Calculations on breakdown of MoO(OH)I2 already adsorbed on molybdenum (321) into MoOI2* and OH* with rev-vdW-DF2 (remark: the barrier may be far too high, as the path may not begin at the reactant's lowest pose) yield a TS Mo···O distance (bond cleavage) of 2.57 Å, an absolute value of the transition-state imaginary frequency, frozen slab of 93 cm^-1, a net charge on the adsorbate at the saddle point (Bader partitioning) of -1.65 e and a ZPVE correction to the forward barrier height of -0.02 eV. Calculations on the elementary step MoO2(NH)* → MoO(NH)* + O* on β-Mo2N(001) (Mo/N termination) with rev-vdW-DF2 (remark: the saddle has no imaginary mode on a rigid slab) yield a TS Mo···O distance (bond cleavage) of 3.27 Å, a net charge on the adsorbate at the saddle point (Bader partitioning) of -1.67 e and a ZPVE correction to the forward barrier height of -0.02 eV. With rev-vdW-DF2, we obtain for O loss from MoO2Cl2* to give MoOCl2* and O* on the Si-terminated (112) facet of tetragonal-phase MoSi2 already carrying 7.3 H adatoms per nm² (1.24 nm² cell) (remark: the surface itself rearranges; the layer rearranges into a higher form than its reference, and a lower one may exist) a TS Mo···O distance (bond cleavage) of 2.65 Å, an absolute value of the transition-state imaginary frequency, frozen slab of 243 cm^-1 and a net charge on the adsorbate at the saddle point (Bader partitioning) of -3.11 e.